With RPBE, we obtain for the (0001) surface of Y2Fe9Al8 (space group R-3m) (remark: on the Al side of (0001), nearest to Fe, at a higher saddle than the lowest, with the bond at 1.15 Å) a N₂ dissociation TS energy (RPBE) of -0.23 eV.
Calculations on a TcTa₂B₂(221) slab (space group No. 58) with RPBE (remark: on (221), next to Ta and Tc, at a higher saddle than the lowest, with the bond at 1.20 Å) yield a N₂ dissociation TS energy (RPBE) of -0.21 eV.
With RPBE, we obtain for an Y₃SiTe₂(131) slab (space group No. 12) (remark: on (131), next to Si and Y, at a higher saddle than the lowest, with the bond at 1.97 Å) a N₂ dissociation TS energy (RPBE) of 1.05 eV.
With RPBE, we obtain for a GaCo₃Zr₂(101̄2) slab (space group No. 194) (remark: on (10−12), next to Co and Zr, at a higher saddle than the lowest, with the bond at 1.34 Å) a N₂ dissociation TS energy (RPBE) of -0.06 eV.
With RPBE, we obtain for a BiSr₂Li₃(112̄0) slab (space group No. 166) (remark: on (11−20), next to Li and Sr, at a higher saddle than the lowest, with the bond at 1.17 Å) a N₂ dissociation TS energy (RPBE) of 0.05 eV.